First-principles data

r2SCAN+rVV10 on rescaled PBEsol geometries gives cleavage along a (0001) plane decorated with B interstitials in hexagonal Co (#194) (1 B per 4 primitive in-plane unit cells (planar density 4.78 × 10¹⁴ cm⁻²), electrically neutral cell, fracture plane between layers initially 1.98 Å apart) (remark: not checked against measurements) a change in the work of rigid separation from the pure host value, per boron atom of 0.18 eV, a peak tensile stress in unrelaxed cleavage, approximated by the stress at PBEsol's peak-stress opening of 35.5 GPa and a relative change in peak traction with respect to the pure crystal, estimated at the PBEsol peak opening of -3.6 %.